Computed values

adsorbate-free Co(0001), surface Co atom (bonded to H and 9 Co; level with the adsorbate-free surface's top heavy atom; one of 2 alike) beside the adsorbed product of the step H2O → OH* + H* (H2O dissociates at a bond to H), coverage = 1.19/nm2 by r2SCAN ΔSCF on r2SCAN+rVV10 geometries (remark: the product may have lower forms; about the mean of a spin-split line) => XPS chemical shift of Co 2p3/2 from the substrate component -0.08 eV, initial-state contribution to the substrate-referenced cobalt 2p3/2 binding-energy shift -0.11 eV, screening component of the substrate-referenced cobalt 2p3/2 binding-energy shift 0.03 eV
SiF3-NHSiH3 + H3O⁺ acid hydrolysis reaction in water (Si–N cleavage, silicon nitride cluster model), explicit solvation by 2 further H2O, 1 mol dm⁻³ etchant, associative mechanism as an alternative to the lowest route found by r2SCAN-D4/SMD//B3LYP-D4 (remark: this method missed its lab check; ωB97M-V's Si-N barriers are far below those from measured etch rates) => activation free energy at 25 °C (largest rise from the reactants or any earlier minimum) 52.3 kJ mol⁻¹
elementary step CHCHCCHCHC* + * → CHCHCCHCH* + C* on Rh(100) by optB88-vdW//rev-vdW-DF2 (remark: not checked against measurements) => ΔE_rxn (species adsorbed separately) -0.63 eV
IrF6 adsorbed on Ir(211) with an F precoverage of 11.0 nm⁻², supercell area of 1.09 nm² by rev-vdW-DF2 (remark: this method missed its lab check on clean surfaces; the layer rearranges into a higher form than its reference, and a lower one may exist) => adsorption energy (negative values indicate binding) -0.60 eV
w-aluminum nitride, defect pair of Al-site Y and Al-site Zn, charge 0, spin 1/2, about Cs symmetry, nucleus: Zn with 4 N at 1.97 to 2.07 Å, part of the defect, 2.07 Å from the atom with the most spin by hybrid DFT (HSE06) => quadrupole coupling constant of ⁶⁷Zn 31.7 MHz, asymmetry parameter of the electric-field-gradient (EFG) tensor 0.16, spin density integrated over the atom's Voronoi cell 0.032 electrons, l = 0 projected spin population in the atom's PAW sphere -0.008 electrons, p-projected spin magnetization within the atom's PAW sphere 0.007 electrons, d-orbital spin population in the atom's PAW sphere 0.038 electrons
carbon (space group Fd-3m), S substitutional, total spin moment of 0 μB in the 0 charge state and 1 μB in the -1 charge state by hybrid DFT (HSE06) (remark: such barriers missed their lab check, and real ones can be far lower) => electron capture barrier E_b (classical, CCD, initial charge state q = 0) 0.02 eV, Marcus barrier for conduction-band electron capture by the 0 charge state 0.02 eV
tin (space group I41/amd), tI4 β-Sn-type structure, tension along [100] under uniaxial stress by DFT (r2SCAN) => ρv² of the slowest elastic wave at 4.4% elongation 10.1 GPa
MoCl5* → MoCl4* + Cl* on Mo(321) already carrying 10.8 × 10¹⁴ H adatoms/cm², supercell area of 1.11 nm² by optB88-vdW//rev-vdW-DF2 (remark: the same calculation in rev-vdW-DF2 missed its lab check on clean surfaces' barriers; the saddle has no imaginary mode on a rigid slab; the layer rearranges into a higher form than its reference, and a lower one may exist; any barrier to entering the layer is left out; further bonds break past the saddle) => transition-state energy referenced to the vapour-phase reactant -4.86 eV
amorphous In-Zn oxide (In:Zn = 5:1), In atom (bonded to 5 O; to 6 O without the defect; 2.29 Å from the defect) at an O vacancy (charge +2; the missing O was bonded to 1 In and 2 Zn; nearest metals Zn at 2.0 Å, Zn at 2.1 Å, In at 2.3 Å, Zn at 3.2 Å and In at 3.6 Å) by DFT (r2SCAN) (remark: not checked against measurements; a learned potential made the glass; without the cell's charged background, about 0.2 eV higher per unit of positive charge; with the core hole its sign may differ) => initial-state In 1s core-level binding energy shift relative to the In average in the defect-free film 0.12 eV, initial-state In 1s core-level binding energy shift relative to the same atom in the defect-free structure 0.21 eV
bare Si(100) in the buckled-dimer p(2×2) phase, reaction SiH2Cl2 → SiH2Cl* + Cl* (dissociative adsorption), cell area 1.18 nm² by rev-vdW-DF2//r2SCAN+rVV10 (remark: not checked against measurements) => reactant adsorption energy (negative if bound) -0.47 eV, reaction energy ΔE (separated reactants → product) -2.21 eV, reaction energy from infinitely separated reactants to the product, best site found -2.26 eV
Ga vacancy near the interface of a HfO2 layer on a GaAs(110) substrate, 5.0 Å into GaAs from interface 2, lower (110) face of GaAs against HfO2, site bonded to 4 As by hybrid DFT (HSE06) (remark: one site in one model; one charge is only metastable; the defect moves or rebonds away from this site; this method missed its lab check) => (+3/+1) charge transition level above the VBM of GaAs -0.10 eV, depth of the (+3/+1) level below the GaAs conduction band minimum 1.35 eV, E_t − E_v (+3/+1), a-HfO2 3.07 eV, energy from the +3/+1 transition level up to the amorphous HfO2 CBM 2.49 eV, (+2/+1) charge transition level above the VBM of GaAs -0.41 eV, depth of the (+2/+1) level below the GaAs conduction band minimum 1.66 eV
amorphous GaZnO_x (Ga/Zn = 1/1), Ga atom (bonded to 4 O; 2.71 Å from the defect) at an O vacancy holding one H (charge -1; as H on metal; the missing O was bonded to 2 Ga and 1 Zn; nearest metals Ga at 1.2 Å, Ga at 1.8 Å, Zn at 2.1 Å, Ga at 3.4 Å and Ga at 3.7 Å) by LAK on r2SCAN geometries (remark: such values missed their lab check; a learned potential made the glass; metals trap two of the electrons; the sign means little, as η is near 1) => ⁷¹Ga quadrupolar coupling constant C_Q -23.8 MHz
m-HfO2(010) clad between W(110) electrode layers, O atom (bonded to 4 Hf at 2.12 to 2.29 Å; 4.0 Å from the defect's centre; 4.1 Å into the monoclinic HfO2(010) from the electrode's outer plane) at N on O's site (1.5 Å outside the electrode's outer plane) in a stack by PBEsol ΔSCF on r2SCAN geometries (remark: atoms' shifts narrowly missed their lab check; one small model of the interface; atoms move off their sites) => ΔBE (O 1s, same atom, with defect minus without) -0.10 eV, initial-state term of ΔE_B(O 1s) relative to the same atom in the defect-free model -0.14 eV, final-state contribution to the O 1s core-level shift relative to the same atom without the defect 0.04 eV
amorphous Ga-Zn oxide (Ga:Zn = 5:1), O atom (of a hydroxyl; neighbours Ga at 1.87 Å (which has 4 O), Ga at 1.91 Å (4 O); H at 0.988 Å; 0.99 Å from the defect) at two interstitial H from a split H2 (charge 0; as one H on metal and a hydroxyl; the metals nearest to either H are Ga at 1.6 Å, Ga at 2.4 Å, Ga at 2.5 Å, Zn at 2.8 Å and Ga at 3.0 Å) by DFT (r2SCAN) (remark: such values missed their lab check; a learned potential made the glass) => ¹⁷O QCC (C_Q) 7.60 MHz, EFG tensor asymmetry 0.46
Pd in place of one Ni atom 1.6 Å below the Ni/Si-terminated NiSi(010) surface, axes b < a < c by r2SCAN+rVV10 on rescaled rev-vdW-DF2 geometries (remark: the same calculation in rev-vdW-DF2 missed its lab check on pure metals) => reaction energy for substituting Pd for Ni, consuming solid Pd and forming ferromagnetic solid Ni 0.28 eV, E_seg (vs. equivalent site 5.0 Å deep, negative when this site is preferred) 0.03 eV
CoCl2* dissociation to CoCl* + Cl* on the (111) face of Si-terminated CoSi2 carrying 5.4 CH3 per nm², supercell area of 1.12 nm² by RPBE//rev-vdW-DF2 (remark: the saddle has no imaginary mode on a rigid slab; the surface itself rearranges) => transition-state energy referenced to the vapour-phase reactant -1.91 eV, change in transition-state energy from the clean surface, with both energies relative to the gas 0.15 eV
Si-doped Σ13 (510)[001] symmetric tilt grain boundary in fcc Cu, Cu substitutional site, 1.5 Å off the boundary plane, 1 solute/0.98 nm² by DFT (r2SCAN) (remark: this method missed its lab check) => segregation energy relative to a substitutional site in bulk Cu (negative = favorable segregation) -0.02 eV
dimerized Ge(100)-(2×1) slab with one Ge–SH and one Ge–H bond per dimer (all Ge–SH on the same side of the row), band of the umbrella of CH3 bonded to N (6 modes per cell) at the reacting site after the step S-H* + Hf(NMe2)4 → S-Hf(NMe2)3* + HNMe2, 1.3 nm² surface cell by DFT (PBEsol) (remark: the product may have lower forms) => intensity-weighted average harmonic wavenumber 1386 cm-1
the reaction MoBr4* + H* → MoBr3* + HBr* on Si-terminated Mo3Si(110) precovered with 14.8 H per nm², 1.35 nm² cell by rev-vdW-DF2 (remark: this method missed its lab check on clean surfaces' barriers; the layer rearranges into a higher form than its reference, and a lower one may exist; an adsorbed state may be short-lived; the barrier may be too high, as the path starts above the reactants' lowest state) => ΔE‡ from the separately adsorbed reactants 2.07 eV
W atom dissolved interstitially in amorphous Si4O5N2, defect charge 0, ensemble average over cells by DFT (r2SCAN) (remark: not checked against measurements; a learned potential made the glass; an electronic state is unsure) => migration energy barrier to a distance of 10 Å, referenced to the lowest site 4.14 eV
monoclinic zirconia, defect pair of Zr-site Ca and Zr-site Si, charge -2, C1 symmetry, local vibrational mode: the highest of 3, mainly a stretch of O-Si by HSE06 at r2SCAN's lattice (remark: its lab check passed, but had no case like this) => harmonic vibrational frequency 978 cm-1
β-Ga2O3 (space group C2/m), Tc on Ga's site, charge +1, spin 3/2, on the Ga site with 6 O at a mean 2.00 Å, about Cs symmetry, nucleus: Ga with 6 O at 1.92 to 2.13 Å, 3.1 Å from the atom with the most spin, mean of 2 alike by r2SCAN on HSE06 geometries (remark: the isotropic part lacks core polarization; in a test radical the isotropic part was over 25% off the all-electron value) => A_iso(⁶⁹Ga) 42.0 MHz, axial hyperfine coupling constant b of ⁶⁹Ga (with A∥ = a + 2b) 1.28 MHz
zincblende zinc sulfide, S-site P by DFT (r2SCAN) (remark: the spin is unsure) => unpaired electron number in the q = 0 state 1, unpaired electron number in the q = -1 state 0.0
ruthenium dioxide (space group P42/mnm), interstitial F (F(i)) diffusion, in the (001) plane, where transport is slowest by r2SCAN+rVV10 + harmonic transition-state theory on rescaled r2SCAN geometries and vibrations (remark: not checked against measurements; run without spin, though r2SCAN would give the crystal moments; one saddle of the network is mostly a move of host atoms, with an assumed prefactor; an unconverged hop may be higher; a lower path may have been missed; most of the impurity would be trapped at vacancies, so a measured diffusivity would be lower) => log₁₀[D(100 °C)/(m² s⁻¹)] -19.2, log₁₀[D(400 °C)/(m² s⁻¹)] -14.1, log₁₀[D(800 °C)/(m² s⁻¹)] -11.9, apparent activation energy of the diffusion coefficient at 400 °C 0.82 eV, log₁₀ of the diffusivity prefactor in m²/s at 400 °C -8.0